Calculations on PdAuZn (space group I4mm) with r²SCAN yield a density of 13.43 g/cm^3, an average nearest-neighbor distance of 2.628 Å, a unit cell dimension a of 2.947 Å, a cell parameter along the c axis of 10.50 Å and a mean distance between the zinc site and the 12 closest atoms of 2.748 Å.
Calculations on Na$_{2}$RhO$_{2}$F (space group P$\bar{3}$m1) with PET-OMat-S (machine-learned potential) yield a softest optical mode frequency at q = 0 (negative if unstable) of 110.5 cm^-1, an average κ$_{L}$ at room temperature of 16.41 W/mK, a κ$_{lat}$ ⊥ c at room temperature of 22.30 W/mK, a c-axis lattice thermal conductivity at room temperature of 4.635 W/mK and a mean κ$_{lat}$ of the monoisotopic crystal at room temperature of 16.42 W/mK.